Crystal; Space group; Theory; Result
LaAgIn3; I4mm; r2SCAN+rVV10; "average DOS within approximately ±0.2 eV of the Fermi level 0.253 states/eV per atom; Drude plasma energy ħω_p averaged over directions 3.610 eV; free-carrier plasma energy in the ab plane 4.194 eV; c-axis Drude plasma frequency 1.975 eV; direction-averaged ρλ 31.08 10⁻¹⁶ Ω m²; ρλ perpendicular to the c-axis 24.05 10⁻¹⁶ Ω m²"
RhCu3; P-6m2, #187; r²SCAN; formation energy 0.05 eV per atom
AlPO4; P2_1, #4; HISS+SOC; computed minimum direct energy gap 8.332 eV
Li2TlPO4; I-42m, #121; PBEsol; lowest zone-center optical phonon frequency (negative if imaginary) 68.36 cm⁻¹